{"formula": "CsNbOBrCl₃", "sg": "P1, triclinic", "xc": "PET-OMAD-S (machine-learned potential)", "K_0 [GPa]": 9}